DFT results

triclinic sodium vanadium oxide Na3V5O14 [P1] / r2SCAN meta-GGA / average volume per atom 15 Å³ per atom
Ni6Ru2Al7Si2 [P-3m1] / r2SCAN meta-GGA / mass per unit volume 6.25 g/cm³ / E_hull (compound itself excluded from the hull) 91 meV/atom / E_coh per atom 5.00 eV per atom / electronic DOS g(EF) 0.54 per eV per atom
monoclinic Rb4Fe16GeAsTe14 [Cm] / r2SCAN meta-GGA / G 13 GPa / Young's modulus 33 GPa
PaPdGa4Sb [P4/mmm] / r2SCAN meta-GGA (remark: the magnetic order is undecided) / magnetic moment 0.0 μ_B/atom
trigonal Mn-Ni-Al compound MnNi2Al3 [P-3m1] / r2SCAN meta-GGA / G 56 GPa / Young's modulus 148 GPa
orthorhombic barium aluminum arsenide Ba3Al2As4 [Pnma] / r2SCAN+rVV10 / hydrogenic donor binding energy 54.8 meV / effective Bohr radius of a hydrogenic donor 7.6 Å / static permittivity εs in the screened Coulomb potential of a point charge 17.7
orthorhombic lithium bismuth oxide LiBiO2 [Ibam] / r2SCAN+rVV10 / heat of formation -1.6 eV per atom
hexagonal Lu-Pt-Be compound LuPt3Be2 [P6/mmm] / r2SCAN meta-GGA / K0 185 GPa